First-principles data

[LAK on r2SCAN geometries] amorphous In-Ga-O with In:Ga = 2:1, In atom (bonded to 6 O at 2.11 to 2.34 Å), no defects, quench #6 (remark: such values missed their lab check, which had only other elements; a learned potential made the glass): C_Q(¹¹⁵In) = 122 MHz
[binary-encounter-Bethe (BEB) theory on G0W0 levels//ωB97X-D3(BJ)] gaseous W(CO)3, name: tricarbonyltungsten (remark: not checked against measurements): maximum of the total ionization cross section σ_ion(E) for electron collisions = 16.4 Å², electron energy E_max at peak ionization cross section = 78 eV
[r2SCAN on r2SCAN+rVV10 geometries] pristine C54 TiSi2(001), O atom (in Cl2MoO; bonded to Mo, and to Si and Ti of the surface) of reacted MoOCl4 (split into Cl2Mo (on Si and Ti), O (on Si and Ti) and 2 × Cl (on Ti)), adsorbed at a surface density of 0.64 × 10¹⁴ per cm² (remark: the thin slab distorts; the surface is metastable, as it has a lower form; other products may be lower): initial-state Bader charge of O (no core hole) = -1.40 e, QTAIM charge of O in the presence of the core hole, including the hole's charge = -0.91 e, Bader electron gain ΔN of the adsorbate in response to core ionization (overestimates the transferred charge) = 0.65
[rev-vdW-DF2] a bilayer of ZrSSe (Se-Zr-S from the bottom) on SnS2 in AbC AcB stacking, sites lettered from the bottom, anions in capitals, strained to a common lattice (remark: not checked against measurements): computed Eg = 0.49 eV
[r2SCAN+rVV10] wurtzite-type Al0.67Sc0.33N doped with hafnium on 8.33% of the cation sites and carbon on 8.33% of the anion sites, σ = 0, monodomain, single SQS configuration, Al28Sc16Hf4C4N44 (remark: this method missed its lab check): piezoelectric charge constant d33 = 34.0 pm/V, piezoelectric charge constant d31 = -11.7 pm/V, piezoelectric charge constant d15 = -1.6 pm/V, effective d33,f of a film clamped by its substrate, along c = 16.69 pm/V
[G0W0@ωB97X-D3(BJ)//ωB97X-D3(BJ)] gaseous SiCpMe, name: (cyclopentadienyl)(methyl)silicon: BE of occupied level 7 (levels counted from the highest, degeneracies grouped) = 14.1 eV, BE of occupied level 8 (levels counted from the highest, degeneracies grouped) = 15.6 eV, BE of occupied level 9 (levels counted from the highest, degeneracies grouped) = 17.6 eV, BE of occupied level 10 (levels counted from the highest, degeneracies grouped) = 18.1 eV
[B3LYP-D4/C-PCM] H3O⁺-mediated Mo–O bond hydrolysis in MoO2(OH)–OMoO2OH (MoO3 cluster model) in aqueous solution, 1 explicit waters beyond the reactants, c(etchant) = 1 mol/L, hydrolysis (remark: this method missed its lab check; rough, as its top isn't a saddle; the metal has fewer neighbors than in many solids, so may react far more easily than its film; the metal may hold too few waters; with so few waters the barrier may be far off; ωB97M-V's barriers on metals are below measured ones; forms with a further bridge, which can be much lower, were left out): free energy rise between the two structures that determine the ωB97M-V barrier (25 °C) = 45.4 kJ/mol
[PBEsol molecular dynamics] Si(100)-(2×1), with one H on each dimer atom, one impact of a neutral 15 eV Ar atom, incident along the normal, aimed at a point 0.1 Å from the middle of the widest gap between the top atoms, on a line that passes 1.91 Å from Si 1.2 Å below the top and 0.15 Å from Si 2.5 Å below the top, slab at 0 K (remark: not checked against measurements; one trajectory, not a mean): number of the slab's bonds left broken between the atoms that remain, after relaxing = 2, N_new, new bonds in the slab between remaining atoms after relaxing = 2
[r2SCAN] ZrHfO4 (space group Pc), Rh-on-Hf substitution, net magnetization 1 μB (q = -2), 0 μB (q = -3), metastable geometry for q = -2 (remark: such values missed their lab check): energy released on relaxing charge state -2 from the equilibrium geometry of charge state -3 to its own = 1.11 eV, Huang–Rhys factor in charge state -2, starting from the geometry of charge state -3 = 33, 1D effective phonon energy ħΩ, charge -2, -2/-3 CCD = 28 meV, energy released on relaxing charge state -3 from the equilibrium geometry of charge state -2 to its own = 1.12 eV, Huang–Rhys factor in charge state -3, starting from the geometry of charge state -2 = 35, 1D effective phonon energy ħΩ, charge -3, -2/-3 CCD = 26 meV
[DD-PBE0 on HSE06 geometries] monoclinic HfO2, defect pair of a C-on-O substitution and a Nb-on-Hf substitution, charge +2, spin 1/2, on the O site with 3 Hf at a mean 2.08 Å, about C1 symmetry, nucleus: O with 1 Nb at 2.13 Å and 3 Hf at 2.13 to 2.33 Å, 2.76 Å from the atom with the most spin: ¹⁷O hyperfine coupling (Axx + Ayy + Azz)/3 = -5.86 MHz, ¹⁷O dipolar hyperfine coupling T (A∥ = a_iso + 2T) = -2.81 MHz, eQV_zz/h at the ¹⁷O nucleus = 1.14 MHz, local spin population from Voronoi analysis = 0.018 electrons
[r2SCAN-D4//rev-vdW-DF2] sublimation 1/2 Ga2(C5H4N)2(Me)4(s) → GaC7H10N(g) (C5H4N has SMILES [c-]1ccccn1), molecular crystal, C2/c, Z = 4 (primitive cell), ordered model of the disordered structure (remark: the same calculation in rev-vdW-DF2 missed its lab check on differences between like compounds): vibrationless sublimation energy Δ_subE at 0 K = 172.4 kJ/mol, ΔH_subl at T = 298 K = 164.3 kJ/mol
[r2SCAN] amorphous In-Ga-O with In:Ga = 1:5, Ga atom (with a share of the trapped electrons; neighbours O at 1.86, 1.91 and 1.98 Å; nearest metal Ga at 2.38 Å; 5.47 Å from the defect) at interstitial H (charge -1; as a hydroxyl; nearest metals Ga at 2.6 Å, Ga at 2.6 Å, Ga at 2.8 Å, Ga at 2.8 Å and In at 3.0 Å) (remark: a learned potential made the glass; the structure isn't a minimum in HSE06; metals trap two of the electrons, and in HSE06 such forms are almost never as stable as charge +1; includes a lasting rearrangement of the glass): ns(defect) − ns(no defect) within the same atom's sphere = 0.12
[r2SCAN + T-matrix and Boltzmann transport] ZnInGaO4 (space group R3m), vacancy on O's site, ordered model, (3 Ga + 1 Zn)-coordinated O site, neutral, 1e20 defects/cm³ (remark: this method missed its lab check; the real, disordered material conducts heat much less well; a lower structure may have been missed; this charge state may not be the stable one): lattice contribution to the thermal conductivity in the c direction at 300 K = 16.1 W/(m K)
[r2SCAN-D4//ωB97X-D3(BJ)] gas-phase reaction Ru(C2H5)Cp(CO) + C6H5OH → RuH(OC6H5)(C2H5)Cp(CO), second reactant: a molecular model of a phenolic hydroxyl; surface modeled: an oxidised carbon mask, or a resist (remark: not checked against measurements; a species has a lower, rearranged form; the path may end in a higher isomer of the product): 298 K reaction enthalpy = 12.2 kJ/mol
[HSE06-D3(BJ)//r2SCAN+rVV10] β-Si3N4(0001) with 6.0 NH2 and 6.0 NH per nm², reaction N-H* + MnCp2 → N-Mn(C5H5)* + CpH (first ligand exchange), 1.50 nm² cell (remark: not checked against measurements): reaction energy from separated reactants to separated products = 0.15 eV, energy of reaction from isolated reactants to isolated products, at the best site identified = -0.52 eV, reaction energy excluding product desorption (separated reactants to adsorbed products) = -0.04 eV, desorption energy of the gaseous product = 0.19 eV
[r2SCAN+rVV10] P atom replacing Ni at the coincident-lattice interface between orthorhombic Pnma NiSi(010) and two graphene layers, substituting for Ni 1.0 Å from the interface plane, one solute atom per 1.13 nm², matched at 4:21 surface cells, rotated by 12.6°, graphene strained by 2.4% and 1% (remark: not checked against measurements; an idealized interface, with no sites tried inside the graphene; the solute relaxes over 1 Å off that site): segregation energy relative to a substitutional site in bulk NiSi (negative = favorable segregation) = -2.82 eV
[DD-RSH-CAM] zinc-blende ZnSe, Nb-on-Zn substitution: shortest Nb–Se bond length, q = +3 = 2.40 Å, Nb off-site displacement, q = +3 = 0.07 Å, shortest Nb–Se bond length, q = +2 = 2.46 Å, Nb off-site displacement, q = +2 = 0.07 Å, shortest Nb–Se bond length, q = +1 = 2.53 Å, Nb off-site displacement, q = +1 = 0.06 Å
[r2SCAN ΔSCF on r2SCAN+rVV10 geometries] pristine am-Al2O3 surface, C atom (bonded to H and 2 C; C-C 1.39 Å) of intact adsorbed pyridine, adsorbed at a surface density of 0.90 × 10¹⁴ per cm² (remark: not checked against measurements; one small patch, and a learned potential made the glass; a bond of the surface opens): initial-state part of the C 1s shift (relative to C bonded to H and 2 C in gaseous pyridine, 1.39 and 1.39 Å from its heavy neighbours) = 2.26 eV
[PBE0-D3(BJ)//ωB97X-D3(BJ)] gas-phase abstraction SiH(N(CH3)2)3 + O → SiH(N(CH2)(CH3))(N(CH3)2)2 + OH: 298 K reaction enthalpy = -56.7 kJ/mol
[PBEsol on HSE06 geometries] hexagonal La2O3 (space group P-3m1), N on O's site next to Zr on La's site, charge +3, spin 1/2, on the O site with 4 La at a mean 2.39 Å, about C1 symmetry, nucleus: O with 1 N at 1.36 Å and 5 La at 2.61 to 2.94 Å, 1.36 Å from the atom with the most spin: ¹⁷O hyperfine coupling (Axx + Ayy + Azz)/3 = -10.2 MHz, ¹⁷O dipolar hyperfine coupling T (A∥ = a_iso + 2T) = -38.5 MHz, eQV_zz/h at the ¹⁷O nucleus = -9.43 MHz, local spin population from Voronoi analysis = 0.237 electrons
[HSE06] zinc-blende SiGe, W interstitial defect, ordered alloy, lowest-energy configuration along the migration path (remark: not checked against measurements): relaxation volume of the defect with charge 0 = 4.3 Å3
[transition-state theory with Eckart tunneling on ωB97M-V//ωB97X-D3(BJ)] gas-phase reaction W(OH)2Cl4 + H2O → W(OH)3Cl3 + HCl (remark: this method missed its lab check on rates): log10 of the bimolecular rate constant in cm³/(molecule·s) at 100 °C (high-pressure limit) = -23.1, log10 of the bimolecular rate constant in cm³/(molecule·s) at 200 °C (high-pressure limit) = -21.1, log10 of the bimolecular rate constant in cm³/(molecule·s) at 300 °C (high-pressure limit) = -19.9, log10 of the bimolecular rate constant in cm³/(molecule·s) at 400 °C (high-pressure limit) = -18.9
[HSE06 on r2SCAN geometries] amorphous Ga-Zn-O with Ga:Zn = 1:5, O atom (bonded to 1 Ga and 3 Zn; 3.93 Å from the defect) at interstitial H (charge +1; as a hydroxyl; nearest metals Zn at 2.3 Å, Zn at 2.5 Å, Zn at 2.5 Å, Zn at 2.6 Å and Zn at 2.7 Å) (remark: such values missed their lab check; a learned potential made the glass): ¹⁷O quadrupole coupling constant (C_Q) = 3.45 MHz
[HSE06 on r2SCAN geometries] amorphous multicomponent oxide with In, Ga and Zn cations in a mole ratio of 3:1:2, In atom (bonded to 6 O; 2.64 Å from the defect) at interstitial H (charge +1; as a hydroxyl; nearest metals In at 2.5 Å, Ga at 2.5 Å, In at 2.6 Å, In at 2.7 Å and Zn at 2.8 Å) (remark: such values missed their lab check, which had only other elements; a learned potential made the glass): C_Q(¹¹⁵In) = -313 MHz